Relaxed structures from a DFT study of As on Al's site at the Al core of the 90° Shockley partial in AlAs (F-43m)

They can include metastable forms and reference structures, such as a clean host or a free molecule. Learned potentials proposed many of the starting structures, and made any amorphous part.

The defect in the dipole's cell (Al287As289), relaxed in r2SCAN:
576
Lattice="19.6482 -19.728 0.0167 22.0094 19.728 -0.0284 0 0 16.0645" pbc="T T T"
As 20.432 -16.856 0.013
Al 22.731 -16.024 0.02
As 15.68 -13.555 0.01
As 22.63 -13.562 0.011
Al 18.007 -12.731 0.011
As 10.992 -10.259 0.021
Al 29.54 -6.217 0.019
Al 8.623 -6.107 0.013
As 29.608 -3.749 0.012
As 8.542 -3.645 0.017
Al 3.818 -2.864 0.013
Al 1.106 0.416 0.02
As 35.474 2.832 0.008
As 7.615 2.88 -0.002
Al 16.67 3.664 -0.01
Al 37.799 3.71 -0.013
As 16.716 6.126 0.003
As 30.654 6.121 0.035
As 23.637 6.174 -0.005
Al 19.022 6.964 -0.007
Al 25.967 6.992 0.002
Al 32.991 6.979 0.002
As 12.154 9.415 -0.01
As 19.053 9.423 0.003
As 26.004 9.457 -0.001
Al 14.457 10.206 0.025
Al 21.356 10.267 -0.007
Al 28.332 10.288 0.01
As 21.32 12.73 -0.01
As 28.31 12.756 -0.006
Al 16.721 13.476 -0.006
Al 23.629 13.562 -0.012
As 23.515 16.023 -0.022
Al 18.886 16.825 -0.024
As 3.444 -0.417 0.084
Al 7.977 0.413 0.073
As 14.312 2.965 0.073
Al 30.639 3.637 0.094
As 14.432 12.653 0.068
Al 31.925 -3.022 0.219
As 13.683 0.618 0.403
As 32.482 -0.614 0.725
Al 11.516 0.732 1.637
As 34.781 -0.62 1.75
As 12.244 -3.57 1.869
Al 14.669 -2.811 1.936
As 28.861 -0.471 1.941
Al 24.38 0.428 1.928
As 16.976 -16.844 2.014
Al 19.29 -16.015 2.021
As 19.173 -13.558 2.016
As 26.059 -13.521 2.001
Al 14.48 -12.756 2.019
Al 21.485 -12.736 2.017
As 14.477 -10.272 2.011
As 21.453 -10.277 2.007
As 28.333 -10.268 2.001
Al 30.651 -9.525 2.01
Al 9.83 -9.395 2.032
Al 16.814 -9.442 2.011
Al 23.759 -9.448 2.01
As 30.644 -7.091 2.012
As 16.859 -6.971 2.005
As 23.792 -6.991 2.001
As 9.842 -6.901 2.022
Al 19.2 -6.16 2.002
Al 26.101 -6.181 2.002
Al 12.193 -6.06 1.952
As 5.038 -3.666 2.028
As 19.339 -3.699 1.999
As 26.203 -3.719 1.992
Al 35.154 -3.052 2.012
Al 21.678 -2.862 1.991
Al 28.51 -2.93 2.013
As 22.03 -0.412 1.972
Al 17.51 0.434 1.954
Al 39.323 0.431 1.971
As 4.221 2.869 2.01
As 17.76 2.874 2.014
As 24.697 2.879 1.985
As 10.889 3.051 1.993
Al 34.198 3.59 2.018
Al 20.074 3.703 1.995
Al 27.064 3.682 1.999
Al 6.48 3.762 1.982
As 34.151 6.087 2.001
As 13.281 6.245 2.025
As 20.17 6.16 2.003
As 27.143 6.152 2.005
Al 8.703 7.023 1.972
Al 15.598 6.972 2.014
Al 22.483 6.998 2.002
Al 29.488 6.965 2.047
As 15.612 9.417 2.028
As 22.52 9.459 2.004
As 29.517 9.452 2.019
Al 17.906 10.243 2.011
Al 24.839 10.29 2.004
As 17.868 12.698 2.012
As 24.813 12.755 1.999
Al 20.157 13.542 1.999
Al 27.136 13.597 2.003
As 20.039 16.002 1.986
Al 22.327 16.847 1.984
As 21.992 19.302 1.99
Al 32.937 -6.315 2.116
Al 7.365 -2.784 2.06
As 15.168 -0.358 2.073
Al 4.651 0.425 2.067
As 31.769 2.784 2.147
Al 13.184 3.815 2.056
As 7.038 -0.334 2.202
As 32.898 -3.88 2.252
Al 31.098 0.408 2.465
As 11.773 -0.401 3.805
Al 11.179 -2.784 3.949
As 38.119 -0.426 3.921
Al 27.718 0.412 3.905
Al 35.741 0.416 3.886
As 20.44 -16.854 4.028
Al 22.74 -16.024 4.037
As 15.677 -13.565 4.021
As 22.628 -13.568 4.026
Al 18.005 -12.739 4.021
Al 24.924 -12.74 4.026
As 10.993 -10.27 4.033
As 17.982 -10.277 4.012
As 24.885 -10.289 4.017
Al 20.305 -9.457 4.014
Al 27.186 -9.488 4.013
Al 13.319 -9.396 4.012
As 20.349 -6.996 4.004
As 27.188 -7.05 4.012
As 13.34 -6.904 3.991
Al 29.504 -6.335 4.021
Al 22.664 -6.164 4.006
Al 15.696 -6.103 4
Al 8.682 -6.013 4.036
As 29.5 -3.915 4.005
As 36.286 -3.777 4.044
As 22.796 -3.705 3.996
As 15.792 -3.622 3.995
As 8.703 -3.496 4.046
Al 3.797 -2.872 4.027
Al 18.188 -2.857 3.997
Al 25.112 -2.877 3.997
As 3.448 -0.42 4.028
As 18.524 -0.409 4.017
As 25.413 -0.422 3.965
Al 1.126 0.421 4.003
Al 20.891 0.417 3.99
As 28.217 2.84 4.028
As 14.309 2.885 4.01
As 21.203 2.87 4
As 35.452 2.859 4.006
As 7.532 3.019 4.029
Al 16.614 3.692 4.019
Al 23.536 3.707 3.995
Al 37.794 3.701 3.987
Al 9.807 3.843 4.035
As 16.718 6.147 4.023
As 23.645 6.172 4.004
As 9.837 6.274 3.993
Al 12.143 7.032 4.031
Al 19.023 6.969 4.014
Al 25.976 7 4.009
Al 32.992 6.965 4.016
As 19.053 9.426 4.016
As 12.146 9.464 4.024
As 26.021 9.473 4.009
Al 14.465 10.202 4.045
Al 21.355 10.266 4.012
Al 28.353 10.32 4.019
As 21.317 12.727 4.007
As 28.359 12.806 4.008
Al 16.723 13.494 4.028
Al 23.623 13.557 4.004
As 23.501 16.016 3.994
Al 18.882 16.848 3.984
Al 14.057 0.429 4.095
Al 30.625 3.627 4.144
As 30.65 6.111 4.078
As 14.45 12.638 4.085
Al 31.716 -3.042 4.252
Al 8.034 0.625 4.311
As 31.215 -0.629 4.772
Al 10.332 0.622 5.47
As 28.892 -0.612 5.79
As 34.818 -0.481 5.93
Al 39.304 0.419 5.94
As 16.955 -16.854 6.026
Al 19.277 -16.028 6.034
As 19.165 -13.569 6.03
Al 14.514 -12.72 6.03
Al 21.478 -12.747 6.035
As 21.445 -10.288 6.025
As 28.331 -10.258 6.031
As 14.493 -10.249 6.016
Al 23.751 -9.46 6.023
Al 9.83 -9.402 6.041
Al 16.827 -9.435 6.013
As 16.868 -6.97 5.994
As 23.779 -7.006 6.017
As 9.842 -6.91 6.039
Al 19.207 -6.161 6.007
Al 26.087 -6.211 6.021
Al 12.191 -6.064 6.024
As 26.166 -3.761 6.014
As 5.006 -3.703 6.028
As 19.343 -3.703 5.994
As 12.248 -3.576 6.031
Al 28.473 -3.029 6.002
Al 21.681 -2.867 6.002
Al 35.128 -2.947 6.034
Al 7.317 -2.81 6.042
Al 14.663 -2.793 6.046
As 22.028 -0.417 5.987
Al 17.377 0.414 6.048
Al 24.352 0.439 5.983
As 4.201 2.873 6.042
As 17.745 2.861 6.017
As 24.68 2.888 6.009
As 10.966 2.957 5.973
Al 13.253 3.75 6.023
Al 20.061 3.691 6.008
Al 27.034 3.705 6.012
Al 34.275 3.697 6.049
As 13.284 6.196 6.019
As 20.172 6.154 6.018
As 27.132 6.169 6.023
As 34.197 6.162 6.024
Al 8.699 7.03 6.013
Al 15.592 6.973 6.036
Al 22.484 6.987 6.014
As 22.518 9.45 6.017
As 29.511 9.464 6.033
Al 17.909 10.236 6.026
Al 24.836 10.276 6.017
As 17.878 12.686 6.025
As 24.801 12.738 6.011
Al 20.16 13.551 6.013
Al 27.12 13.57 6.011
As 20.041 16.014 5.996
Al 22.33 16.856 6
As 22.008 19.315 5.98
As 26.054 -13.519 6.054
Al 30.645 -9.497 6.053
As 30.642 -7.06 6.053
Al 32.945 -6.301 6.106
As 6.742 -0.413 6.134
Al 4.47 0.413 6.08
Al 6.468 3.76 6.063
Al 29.475 6.985 6.061
As 15.609 9.419 6.052
As 32.911 -3.861 6.187
As 14.995 -0.35 6.189
As 31.945 2.832 6.167
Al 32.597 0.449 6.473
As 10.211 -0.403 7.745
As 25.565 -0.416 7.931
Al 27.942 0.421 7.902
Al 35.967 0.396 7.894
As 20.425 -16.856 8.049
As 15.679 -13.557 8.042
As 22.627 -13.562 8.047
Al 18.007 -12.737 8.038
Al 24.915 -12.7 8.048
As 17.98 -10.274 8.024
As 24.895 -10.25 8.038
Al 20.303 -9.453 8.03
Al 13.327 -9.427 8.03
Al 27.202 -9.447 8.037
As 13.371 -6.955 8.007
As 20.345 -6.991 8.02
As 27.228 -6.994 8.036
Al 15.724 -6.156 8.013
Al 22.663 -6.161 8.023
As 29.606 -3.752 8.047
As 36.28 -3.799 8.022
As 15.862 -3.703 7.994
As 22.799 -3.698 8.012
Al 3.814 -2.864 8.048
Al 18.221 -2.875 8.01
Al 25.119 -2.861 8.012
Al 10.839 -2.785 7.951
As 18.604 -0.433 7.982
As 38.271 -0.435 7.981
Al 20.918 0.421 7.988
As 35.473 2.831 8.041
As 7.621 2.877 8.033
As 21.202 2.874 8.016
As 28.245 2.863 8
As 14.403 3.017 8.033
Al 23.53 3.714 8.018
Al 37.798 3.708 8.019
Al 9.873 3.775 7.989
Al 16.689 3.753 8.032
As 9.847 6.218 8.003
As 16.755 6.195 8.039
As 23.638 6.173 8.026
Al 12.154 6.987 8.032
Al 19.051 7 8.03
Al 25.967 6.99 8.034
Al 32.989 6.974 8.034
As 12.153 9.425 8.03
As 19.068 9.451 8.036
As 26.001 9.454 8.031
Al 21.368 10.281 8.027
Al 28.328 10.281 8.043
As 21.325 12.741 8.023
As 28.301 12.746 8.027
Al 16.721 13.48 8.028
Al 23.632 13.567 8.021
As 23.513 16.025 8.01
Al 18.887 16.828 8.009
Al 22.723 -16.024 8.06
As 10.99 -10.265 8.053
Al 29.54 -6.218 8.057
Al 8.613 -6.125 8.051
As 8.519 -3.669 8.056
As 3.436 -0.418 8.122
Al 1.1 0.416 8.056
Al 7.917 0.401 8.107
Al 30.636 3.635 8.124
As 30.653 6.118 8.067
Al 14.457 10.215 8.062
As 14.431 12.661 8.103
Al 31.921 -3.02 8.253
Al 13.966 0.617 8.271
As 32.472 -0.613 8.758
Al 11.662 0.608 9.438
As 34.78 -0.617 9.787
As 12.27 -3.572 9.892
Al 24.401 0.43 9.945
As 16.974 -16.845 10.049
As 19.17 -13.557 10.049
As 26.062 -13.529 10.037
As 14.476 -10.279 10.045
As 21.449 -10.276 10.041
As 28.334 -10.273 10.037
Al 16.818 -9.461 10.036
Al 23.754 -9.445 10.045
As 16.868 -7 10.024
As 23.788 -6.988 10.034
Al 19.201 -6.168 10.028
Al 26.096 -6.177 10.037
Al 12.198 -6.057 9.984
As 19.345 -3.708 10.024
As 26.198 -3.715 10.025
Al 35.153 -3.048 10.047
Al 21.681 -2.863 10.017
Al 28.505 -2.929 10.043
Al 14.723 -2.827 9.987
As 28.849 -0.469 9.967
As 15.303 -0.437 10.009
As 22.068 -0.416 9.975
Al 17.575 0.397 10.024
Al 39.326 0.431 10.008
As 4.222 2.868 10.044
As 10.97 2.936 9.979
As 17.774 2.862 10.033
As 24.703 2.882 10.016
Al 6.486 3.749 10.018
Al 20.075 3.7 10.032
Al 27.066 3.686 10.029
Al 13.239 3.789 10.027
As 34.148 6.084 10.034
As 20.181 6.16 10.036
As 27.144 6.155 10.038
Al 8.708 7.016 10.007
Al 15.605 6.982 10.049
Al 22.489 6.999 10.036
As 22.523 9.461 10.037
Al 17.908 10.249 10.045
Al 24.841 10.29 10.038
As 17.869 12.703 10.046
As 24.812 12.755 10.032
Al 20.159 13.545 10.033
Al 27.134 13.594 10.038
As 20.04 16.004 10.019
Al 22.327 16.848 10.018
As 21.995 19.303 10.029
Al 19.287 -16.015 10.056
Al 14.478 -12.76 10.052
Al 21.481 -12.735 10.051
Al 30.653 -9.532 10.054
Al 9.831 -9.395 10.066
As 30.645 -7.096 10.051
As 9.847 -6.903 10.054
As 5.034 -3.67 10.062
Al 7.36 -2.793 10.1
Al 4.643 0.422 10.107
Al 34.198 3.587 10.051
As 13.297 6.226 10.051
Al 29.489 6.966 10.079
As 15.613 9.426 10.064
As 29.518 9.452 10.052
Al 32.935 -6.312 10.153
As 7.021 -0.346 10.247
As 31.766 2.783 10.18
As 32.895 -3.875 10.288
Al 31.082 0.41 10.494
As 11.85 -0.382 11.747
Al 27.711 0.418 11.927
Al 35.745 0.415 11.916
As 17.979 -10.278 12.048
As 24.882 -10.289 12.049
Al 20.301 -9.454 12.048
Al 27.183 -9.489 12.044
Al 13.317 -9.397 12.045
As 20.344 -6.993 12.039
As 27.184 -7.049 12.044
As 13.341 -6.909 12.023
Al 22.659 -6.159 12.04
Al 15.709 -6.147 12.024
As 29.494 -3.918 12.035
As 15.83 -3.698 12.014
As 22.791 -3.699 12.03
Al 18.198 -2.856 12.024
Al 25.107 -2.872 12.03
Al 11.222 -2.747 11.966
As 18.685 -0.431 12.022
As 25.411 -0.417 12
As 38.122 -0.427 11.957
Al 14.197 0.332 12.024
Al 1.131 0.421 12.044
Al 20.988 0.418 12.01
As 14.336 2.827 11.999
As 21.222 2.876 12.033
As 35.452 2.858 12.04
As 7.566 2.996 12.049
Al 16.623 3.674 12.035
Al 23.546 3.715 12.028
Al 37.793 3.702 12.021
Al 9.857 3.789 11.996
As 16.724 6.135 12.049
As 9.854 6.232 12.007
As 23.652 6.178 12.04
Al 19.025 6.966 12.042
Al 25.981 7.006 12.044
Al 32.991 6.965 12.049
As 19.055 9.423 12.047
As 26.026 9.478 12.043
Al 21.355 10.266 12.044
As 21.317 12.726 12.04
As 28.366 12.812 12.04
Al 23.623 13.557 12.038
As 23.502 16.016 12.027
Al 18.882 16.846 12.018
As 20.44 -16.853 12.062
Al 22.741 -16.025 12.07
As 15.676 -13.565 12.056
As 22.626 -13.568 12.059
Al 18.004 -12.739 12.056
Al 24.923 -12.741 12.055
As 10.993 -10.272 12.066
Al 29.501 -6.338 12.054
Al 8.692 -6.001 12.066
As 36.286 -3.779 12.077
As 8.727 -3.486 12.073
Al 3.798 -2.873 12.062
As 3.455 -0.421 12.075
As 28.217 2.844 12.06
As 30.649 6.112 12.111
Al 12.16 6.991 12.062
As 12.152 9.432 12.061
Al 14.464 10.195 12.08
Al 28.357 10.325 12.052
As 14.449 12.633 12.12
Al 16.722 13.491 12.063
Al 30.625 3.629 12.176
Al 31.708 -3.046 12.289
Al 8.074 0.599 12.334
As 31.198 -0.627 12.817
Al 10.406 0.599 13.451
As 28.886 -0.615 13.809
As 14.492 -10.247 14.05
As 16.869 -6.974 14.041
As 23.775 -7.002 14.05
Al 19.203 -6.156 14.045
As 26.161 -3.758 14.046
As 19.342 -3.698 14.034
Al 28.47 -3.035 14.032
Al 21.681 -2.861 14.039
Al 14.735 -2.767 14.02
As 34.815 -0.483 13.956
As 22.054 -0.415 14.044
Al 17.472 0.362 13.987
Al 24.367 0.442 14.029
Al 39.305 0.42 13.974
As 17.752 2.83 14.035
As 10.955 2.945 13.993
As 24.686 2.892 14.045
Al 13.253 3.661 14.007
Al 20.058 3.686 14.037
Al 27.037 3.709 14.047
As 20.169 6.148 14.049
Al 8.707 7.016 14.019
Al 22.482 6.987 14.047
As 24.804 12.74 14.044
Al 20.158 13.545 14.046
Al 27.125 13.574 14.042
As 20.04 16.01 14.029
Al 22.329 16.853 14.033
As 22.008 19.313 14.015
As 16.957 -16.853 14.059
Al 19.278 -16.025 14.068
As 19.164 -13.566 14.066
As 26.06 -13.525 14.077
Al 14.513 -12.718 14.064
Al 21.477 -12.744 14.067
As 21.442 -10.284 14.059
As 28.334 -10.269 14.053
Al 23.748 -9.457 14.054
Al 30.647 -9.507 14.078
Al 9.835 -9.392 14.073
Al 16.828 -9.435 14.055
As 30.642 -7.068 14.083
As 9.854 -6.897 14.069
Al 32.944 -6.305 14.138
Al 26.084 -6.21 14.053
Al 12.203 -6.033 14.051
As 5.016 -3.698 14.06
As 12.287 -3.543 14.055
Al 35.128 -2.948 14.065
Al 7.332 -2.81 14.063
As 15.194 -0.394 14.061
Al 4.501 0.413 14.118
As 4.216 2.873 14.068
Al 34.276 3.698 14.082
Al 6.486 3.753 14.073
As 13.296 6.126 14.059
As 27.136 6.173 14.058
As 34.197 6.164 14.057
Al 15.589 6.947 14.058
Al 29.478 6.991 14.094
As 15.607 9.397 14.084
As 22.518 9.449 14.05
As 29.516 9.471 14.066
Al 17.905 10.224 14.057
Al 24.836 10.278 14.05
As 17.876 12.676 14.058
As 32.911 -3.864 14.219
As 6.784 -0.408 14.177
As 31.945 2.834 14.199
Al 32.599 0.452 14.505
As 10.321 -0.34 15.813
Al 27.95 0.421 15.946
Al 35.964 0.396 15.92
As 13.37 -6.942 16.037
As 15.852 -3.674 16.031
Al 18.216 -2.865 16.046
Al 25.12 -2.862 16.049
Al 10.867 -2.755 15.971
As 18.594 -0.426 16.021
As 25.568 -0.416 15.98
As 38.267 -0.437 16.01
Al 20.91 0.419 16.034
As 21.199 2.873 16.049
As 28.248 2.862 16.033
Al 9.85 3.797 15.994
As 9.844 6.232 16.026
Al 12.157 6.975 16.049
Al 24.918 -12.7 16.07
As 17.979 -10.268 16.068
As 24.896 -10.25 16.064
Al 27.205 -9.451 16.06
Al 13.327 -9.417 16.062
Al 20.302 -9.448 16.066
As 20.343 -6.986 16.058
As 27.229 -6.997 16.062
Al 22.662 -6.159 16.059
Al 15.721 -6.133 16.051
As 36.28 -3.803 16.052
As 22.798 -3.695 16.05
Al 23.528 3.715 16.051
